DFT results

| formula | symmetry | case | method | remark | result |
|---|---|---|---|---|---|
| TaWMoAs₃ (tantalum tungsten molybdenum arsenide) | P3m1, No. 156 | lattice fixed to that of TaWMoP₃ | DFT-PBEsol | - | DOS near EF (about ±0.2 eV) 0.432 states/eV per atom; Drude ħω_p (rms average over x, y and z) 4.625 eV; bare in-plane plasma frequency ωp,ab 4.293 eV; c-axis unscreened plasma energy 5.228 eV; ρ0λ averaged over transport directions 12.70 10⁻¹⁶ Ω m²; ρ0λ within the basal plane 13.78 10⁻¹⁶ Ω m² |
| CuInO₂ (copper indium oxide) | P4mm, No. 99 | - | PBE+D3(BJ) | - | DOS near EF (about ±0.2 eV) 0.311 states/eV per atom; mean Fermi speed 5.595 10⁵ m/s |
| Mg₄VN₄ (magnesium vanadium nitride) | P-43m, No. 215 | (001) in-plane biaxial strain of +1.2% | DFT (LDA) | - | DOS near EF (about ±0.2 eV) 0.342 states/eV per atom; spin polarization P close to the Fermi level 99.93 %; highest spin magnetic moment among all atomic sites 1.149 μB |
| Hf₂MoN₃ (hafnium molybdenum nitride) | Immm, No. 71 | - | LDA (VWN) | - | DOS near EF (about ±0.2 eV) 0.377 states/eV per atom |
| K-Pt-Ni compound K₄PtNi | R-3m, No. 166 | -1% axial strain in the [1-100] direction | DFT-PBEsol | doubtful | DOS near EF (about ±0.2 eV) 0.716 states/eV per atom; highest spin magnetic moment among all atomic sites 0.119 μB |
| CrMoO6 | P4/mmm | - | DFT-PBE | - | DOS near EF (about ±0.2 eV) 0.475 states/eV per atom |
| Nb-Mo-Co compound Nb₂Mo₃Co₃ | Amm2, No. 38 | - | DFT-r2SCAN | - | DOS near EF (about ±0.2 eV) 1.169 states/eV per atom |
| Pd-Au-Sn compound PdAuSn₈ | C222, No. 21 | +1.5% biaxial (001) strain at constant perpendicular cell length | DFT-PBEsol | doubtful | DOS near EF (about ±0.2 eV) 0.430 states/eV per atom; energy difference ΔE with respect to the unstrained lattice 4.661 meV atom⁻¹ |